YMg(100) on a Ru(10-10) substrate, fit 2 by r2SCAN+rVV10 -> work of separation W_sep 4.01 J/m^2, shortest distance across the interface 2.54 Å, contact potential difference -1.81 eV
NaYS2(0001)/BaHfN2(001) heterojunction, fit 2 by r2SCAN+rVV10 with HSE06 band edges -> valence band discontinuity ΔEv (positive if higher in NaYS2) -2.40 eV, conduction band discontinuity ΔEc (positive if higher in NaYS2) -1.36 eV
tetragonal La2ZnBi4 [P-4m2, no. 115], (112) surface plane by r2SCAN+rVV10 -> surface energy 0.81 J/m^2
amorphous Sc0.7B0.3O1.5 on 4H-SiC by r2SCAN with hybrid band edges (remark: a learned potential made the glass) -> valence-band offset ΔEv (barrier for holes) 2.46 eV
Al(100) on a ZrMo2(100) substrate, fit 4 by r2SCAN+rVV10 -> work of separation W_sep 4.52 J/m^2, shortest distance across the interface 2.65 Å, contact potential difference 0.537 eV
MgPd(110) on a rhombohedral MoS2(0001) substrate by r2SCAN+rVV10 (remark: this method failed a lab check: work of separation) -> work of separation W_sep 0.919 J/m^2
Pmmn RuB2(110) on P-3m1 CaZn2P2(0001), fit 3 by r2SCAN+rVV10 -> shortest distance across the interface 2.08 Å, interface dipole potential 1.47 eV
Cu(100)/ZnGeN2(010) stack by r2SCAN+rVV10 with HSE06 band edges (remark: this method failed a lab check: a barrier's change between two metals on one substrate) -> Schottky barrier Φn 1.25 eV, Schottky barrier Φp 2.02 eV
cubic ZnS(110) on a NaCl(100) substrate by r2SCAN+rVV10 -> work of separation W_sep 0.211 J/m^2, shortest distance across the interface 2.54 Å, interface dipole potential 0.862 eV
Cu(100)/Y2O3(110) stack by r2SCAN+rVV10 with HSE06 band edges (remark: this method failed a lab check: a barrier's change between two metals on one substrate) -> Schottky barrier Φn 2.12 eV, Schottky barrier Φp 3.56 eV
CdSnP2(110)/tetragonal BaTiO3(110) heterojunction by r2SCAN+rVV10 with HSE06 band edges -> valence band discontinuity ΔEv (positive if higher in CdSnP2) 2.98 eV, conduction band discontinuity ΔEc (positive if higher in CdSnP2) 0.894 eV
TiN(100)/GaGeTe(0001) stack by r2SCAN+rVV10 with HSE06 band edges (remark: this method failed a lab check: a barrier's change between two metals on one substrate) -> Schottky barrier Φn 0.00851 eV, Schottky barrier Φp 0.795 eV